La2Ni2Sn (No. 71)
functional: r2SCAN
net magnetic moment: 0.00 μB per atom

Mn3O5 (No. 13), double counting: fixed, kelvin: 600
functional: PBEsol+DMFT at 600 K with a fixed double counting, paramagnetic
paramagnet's gap by DMFT: 0.0 eV
paramagnet's largest lasting local moment along one axis by DMFT: 3.8 μB
largest instantaneous local moment along one axis by DMFT: 3.97 μB

LiMnGaF7 (P-1)
functional: r2SCAN+U
volume: 10.9 Å³ per atom

CsAg3Se2 (No. 12)
functional: r2SCAN+rVV10
formation energy: -0.50 eV per atom

GdCoAl3 (No. 221)
functional: r2SCAN
largest atomic moment: 7.21 μB
magnetisation: 1.02 T
size of the spin polarisation at Fermi level: 23 %
lead of parallel spins over the best other order: 3 meV per magnetic atom

NiMnF8 (No. 44)
functional: r2SCAN
net magnetic moment: 0.00 μB per atom

Mg2NbN3 (C2/c)
functional: r2SCAN
bulk modulus: 155 GPa

LiSO3F (No. 1)
functional: HSE06
calculated band gap: 7.64 eV